Simulation summary

[MACE-MPA-0 (machine-learned potential)] La3In2Al (space group P-3m1, #164): bulk modulus = 48 GPa
[EAM (force field)] Zr2NiAl8 (space group P4/mmm): bulk modulus = 59 GPa
[vdW-DF3-opt1] Ca3CdO4 (space group Pm-3m, #221): bulk modulus = 123 GPa
[PBEsol] Sr2ScAuO6 (space group Fm-3m): bulk modulus = 157 GPa
[PET-OMat-S (machine-learned potential)] Sc3N2 (space group R-3m, #166): bulk modulus = 115 GPa
[PBEsol] Ca2Ga3Al (space group Cm): bulk modulus = 55 GPa
[MACE-MPA-0 (machine-learned potential)] TaNiCo3Cu (space group R3m, #160): bulk modulus = 234 GPa
[SevenNet-0 (machine-learned potential)] Y3Zn2Si (space group P4/mmm, #123): bulk modulus = 70 GPa
[MACE-MPA-0 (machine-learned potential)] La2ZnSi (space group Pmc2_1, #26): bulk modulus = 46 GPa
[MACE-MPA-0 (machine-learned potential)] CaLaZn3In (space group P3m1, #156): bulk modulus = 43 GPa
[PET-OMAD-S (machine-learned potential)] SrAg2SnSi (space group I4mm, #107): bulk modulus = 66 GPa
[PET-MAD-S 1.6 (machine-learned potential)] Mg3STe2 (space group Imm2): bulk modulus = 42 GPa